Calculations on the (110) surface of MnFePtCo (space group P4mm) (4.1 Å film) with GGA-PBE yield a magnetic moment of 2.28 μB/atom.

With PBE+D3, we obtain for Sb4S3Te3 (space group Cm) (remark: doubtful: it includes the strain energy of another functional's geometry) a formation energy of -0.18 eV/atom.

Calculations on Ti4TeS3 (space group P-6m2) with PET-MAD-S 1.6 (machine-learned potential) yield a shear modulus (Hill average) of 65.44 GPa, a Young's modulus (Hill average) of 165.4 GPa, an elastic constant C11 of 165.4 GPa, an elastic constant C12 of 58.01 GPa, an elastic constant C13 of 112.2 GPa and an elastic constant C33 of 198.2 GPa.

Calculations on MnFePdNi (space group P4mm) with SevenNet-0 (machine-learned potential) (remark: without LO-TO splitting) yield a highest zone-center phonon of 303 cm-1.

Calculations on the (110) surface of CsCl-type MgPd (space group Pm-3m) (6.8 Å film) with GGA-PBE yield a work function of 4.09 eV.

Calculations on θ-Al2O3 (space group C2/m) with SCAN (remark: doubtful: it includes the strain energy of another functional's geometry) yield a formation energy of -3.39 eV/atom. Measurements on Al2O3 (α, R-3c) find a formation enthalpy of -1675.7 kJ/mol.

Calculations on In2AlSb3 (11-20) (space group P3m1) (t_film = 4.5 Å) with GGA-PBEsol yield a mean distance to the nearest neighbour of 2.710 Å, a distance between the film's outermost nuclei of 3.034 Å and a shortest distance between two atoms of 2.627 Å.

Calculations on pyrite-type copper disulfide (001) (t_film = 5.7 Å) with PBE+D3 yield a work function of 5.19 eV.